Simulation summary

CaLaPb6 (Fm-3m); DFT-r2SCAN; volume: 30.0 Å³/atom